[SOGGA11] Sc4Pd4Cu4Ga2AlIn (No. 121): density of states within about 0.4 eV of the Fermi level = 0.519 states/eV per atom
[DFT (PBEsol)] Y6O3N2 (C2/m), on the lattice of Sc6O3N2: density of states within about 0.4 eV of the Fermi level = 0.310 states/eV per atom
[DFT (r2SCAN)] Hf4Te3Se5 (No. 6), lattice parameters set to Pt4Te3Se5 values: density of states within about 0.4 eV of the Fermi level = 0.167 states/eV per atom
[revTPSS] intermetallic Zr3Sc3Rh4In6 (No. 38): density of states within about 0.4 eV of the Fermi level = 0.593 states/eV per atom
[r2SCAN+SOC] Mg2ZrTaN4 (magnesium zirconium tantalum nitride) (No. 74), Imma site ordering, fraction of unlike pairs = 46%: density of states within about 0.4 eV of the Fermi level = 0.208 states/eV per atom
[DFT (PBEsol)] Ag3CrF7 (silver chromium fluoride) (No. 8): density of states within about 0.4 eV of the Fermi level = 0.440 states/eV per atom, spin polarisation near the Fermi level = 76.62 %, largest spin moment on one atom = 1.906 μB
[DFT (r2SCAN)] Hf9Pd11 (I4/m), at 4 GPa: density of states within about 0.4 eV of the Fermi level = 0.632 states/eV per atom
[DFT (r2SCAN)] V3Si5C8 (No. 156), lattice parameters set to Ta3Si5C8 values: density of states within about 0.4 eV of the Fermi level = 0.301 states/eV per atom, spin polarisation near the Fermi level = 69.98 %, largest spin moment on one atom = 1.050 μB